Bi2La4SeS (Imma) by r²SCAN+rVV10 → interband ε2 (3 eV) 10, interband ε2 (5 eV) 7.4
Cs4NpO5 (I4/m) by HSE06 → calculated least direct gap 3.73 eV
Ga8Pd4Ba (I4/mmm) by r²SCAN → mean Bader basin volume (Ba) 23.1 Å³, mean Bader basin volume (Pd) 18.4 Å³, mean Bader basin volume (Ga) 16.0 Å³
PtNa2H4 (I4/mmm) by r²SCAN → electron mass (in the ab plane) 0.67 m_e, electron mass (along c) 0.43 m_e
yttrium molybdate (Y2Mo3O12) (P-421m) by r²SCAN → shear modulus 33.2 GPa, Young's modulus 85.2 GPa, Poisson ratio 0.28, density 3.81 g/cm³, hydrostatic bulk modulus 65.7 GPa, universal anisotropy index 0.04 [measured: density 4.79 g/cm³ (tetragonal)]
RuCu2Zn5 (I4/mmm) by r²SCAN → electrons per atom (filled shells, Ru 4d) 8.1, band centre from the Fermi level (filled shells, Ru 4d) -2.12 eV, electrons per atom (filled shells, Cu 3d) 9.8, band centre from the Fermi level (filled shells, Cu 3d) -3.45 eV, electrons per atom (filled shells, Zn 3d) 10, band centre from the Fermi level (filled shells, Zn 3d) -7.72 eV
FeK3S3 (P21/c) by r²SCAN+rVV10 → distance to the next valence band of its spin 0.00 eV
ScTi2Fe9 (R-3m) by r²SCAN → electrons per atom (filled shells, Sc 3d) 1.9, band centre from the Fermi level (filled shells, Sc 3d) -1.97 eV, electrons per atom (filled shells, Ti 3d) 2.9, band centre from the Fermi level (filled shells, Ti 3d) -1.86 eV, electrons per atom (filled shells, Fe 3d) 6.8, band centre from the Fermi level (filled shells, Fe 3d) -2.41 eV
AgCeBaSe2S (Cmcm) by r²SCAN+rVV10 shifted to the HSE06 gap → calculated onset above band gap 0.28 eV, onset of direct absorption at 10 per μm 4.21 eV, direct absorption at 589 nm 0.00 per μm, efficiency of an ideal solar cell 0.5 μm thick by direct absorption 5.2 %
ZnSn2Bi (R3m) by r²SCAN+rVV10 → interband ε2 (3 eV) 12, interband ε2 (5 eV) 3.3
VRhAs (Pnma) by r²SCAN → bulk over shear modulus 1.96, longitudinal sound speed 5.77 km/s, transverse sound speed 3.18 km/s, mean sound speed 3.54 km/s, Debye temperature 431 K, minimum lattice thermal conductivity 1.1 W/(m K)
K2MnGeBr6 (R-3) by r²SCAN+U+rVV10 → electron mass (in the ab plane) 0.60 m_e, electron mass (along c) 0.53 m_e
Au4Pd15Mn (P4/mmm) by r²SCAN → states at the Fermi level per eV per atom of its element (Mn 3d) 0.12, states at the Fermi level per eV per atom of its element (Pd 4d) 1.07, states at the Fermi level per eV per atom of its element (Au 5d) 0.16
Ga2Pd4Ca (P42/mnm) by r²SCAN → resistivity times mean free path along worst axis 18.7 ×10⁻¹⁶ Ω m²
Tl3PuCl6 (P21/c) by r²SCAN+rVV10 shifted to the HSE06 gap → refractive index at long wavelengths 1.83, electronic permittivity 3.37, refractive index at 589 nm 1.87, birefringence at long wavelengths 0.034, birefringence at 589 nm 0.037, Abbe number 39
ordered SnTe0.25S0.75 (Pmn21) by r²SCAN+rVV10 shifted to the HSE06 gap → refractive index at long wavelengths 4.37, electronic permittivity 19.1, refractive index at 589 nm 4.21, birefringence at long wavelengths 0.268, birefringence at 589 nm 1.796, onset of direct absorption at 1 per μm 0.82 eV